First-principles data

| Formula | Symmetry | System | measured | Method | Remark | Result |
|---|---|---|---|---|---|---|
| InBN2 | P-4m2 | - | - | DFT-LDA | - | frequency of the lowest Γ-point optical mode (negative values denote imaginary frequencies) 253.4 cm⁻¹ |
| beta-Sn | I41/amd | +1% biaxial strain in the (001) plane | unstrained Sn (β-Sn, I41/amd): highest zone-centre phonon 132.5 cm⁻¹ (Γ5 mode, neutron scattering) | GFN1-xTB (tight binding) | without LO-TO splitting | ω_max(Γ) 201 cm⁻¹ |
| SnSi5 | P21/m | +1% biaxial strain in the (001) plane | - | PET-MAD-S 1.6 (machine-learned potential) | - | strain-induced change in total energy 2.230 meV per atom; average in-plane stress (tensile positive) 1.593 GPa |
| magnesium indium aluminum oxide MgInAlO4 | R3m | uniaxial strain ∥ [1-100]: +2% | - | PBE+D3(BJ) | doubtful | directionally averaged hole effective mass (harmonic mean) 2.829 m0 |
| tungsten oxide WO3 | Pm-3m | +1.5% (110) biaxial strain | - | rVV10 | - | strain-induced change in total energy 7.279 meV per atom; average in-plane stress (tensile positive) 5.984 GPa |
| TaNb2N3 | C2/m | at 5 GPa | - | GGA-PBEsol | - | electronic density of states near the Fermi level (within about 0.4 eV) 0.407 states/eV per atom |
| La2LuAl3O9 | Cmmm | - | - | LAK | doubtful: it includes the strain energy of another functional's geometry | ΔHf -3.59 eV per atom |
| Mg4ZrN4 | P-43m | - | - | HSEsol | - | calculated band gap Eg 3.52 eV |
| Li7TaO6 | R3 | - | - | HSE06@PBE | - | calculated lowest direct band-gap energy E_dir 6.763 eV |
| Co-Al compound CoAl3 | P4/mmm | - | - | r²SCAN | without LO-TO splitting | ω_max(Γ) 327 cm⁻¹ |
| orthorhombic MgSiN2 | Pna21 | - | - | DFT-LDA | - | average volume per atom 10.5 A^3/atom |
| zirconium tantalum niobium nitride ZrTaNbN3 | C2/m | - | - | PET-MAD-S 1.6 (machine-learned potential) | doubtful: the cells may differ in a second way, such as a distortion that only some of them made, so their differences needn't come from the stated change | E − E(Imm2 ordering) -4.139 meV per atom |